At the r2SCAN+rVV10 shifted to the HSE06 gap level, C4H10Cl3N2O2U (P-1) shows a n (λ = 589 nm, E at 32° to a) of 1.61, a refractive index (589 nm, 40° from c) of 1.70 and a refractive index n at 25° from [010] (λ = 589 nm) of 1.80.